DFT results

At the r2SCAN level, In2PAs (Pm) (+1.6% biaxial strain in the (001) plane) shows an atomic volume of 28 Å³/atom.